First-principles data

- O vacancy in amorphous In-Ga-Sn-Zn oxide (In:Ga:Sn:Zn = 2:1:1:2), mean over 3 sites with 1 In + 1 Ga + 2 Zn around the O site: HSE06 hybrid DFT (remark: a learned potential made the glass; probably too shallow; leaves out levels buried in the valence band; some of its traps are shallow in r2SCAN, and may ionise in a larger cell) filled Kohn-Sham defect level relative to the conduction band minimum, charge 0 -1.10 eV